First-principles data

[ωB97M-V//ωB97X-D3(BJ)] reaction of HfI4 with Si2H6 to form Hf(SiH3)I3 and SiH3I in the gas phase (remark: not checked against measurements): enthalpy of the singlet transition state relative to the separated reactants at 298 K = 135.7 kJ mol⁻¹